r²SCAN run on Cu [No. 225], decohesion at a (111) layer of bismuth atoms substituting for copper, 18.09 Bi atoms/nm² (1 per primitive in-plane cell), charge-neutral supercell, cleavage plane between atomic layers 2.06 Å apart, Bi in the crystal prior to cleavage (remark: the guests by themselves already part the crystal) finished: Bi Bader charge = 0.09 e, minimum Bi-Bi distance = 2.527 angstrom, sheet-normal dilatation = 1.69 angstrom
r²SCAN run on NiSi [No. 62], Bi_Si finished: Bi Bader charge = 0.39 e, μ(Bi) = 0 μ_B, Ω_rel = 15.0 Å3, shortest bismuth-nickel distance = 2.47 angstrom, shortest bismuth-silicon distance = 2.84 angstrom
r²SCAN run on Ta5N6 [No. 193], Bi_Ta, lowest-energy inequivalent site finished: Bi Bader charge = 1.77 e, μ(Bi) = 0 μ_B, Ω_rel = 11.8 Å3, shortest bismuth-nitrogen distance = 2.28 angstrom
r²SCAN run on Bi on Ti's site in amorphous Ti38B25N37, mean over sites (remark: a learned potential made the glass) finished: net Bader charge of Bi = 0.51 e, Bader region volume of the Bi atom = 22.1 Å3, magnetic moment per Bi atom = 0 μ_B, distance between Bi and the closest atom = 2.29 angstrom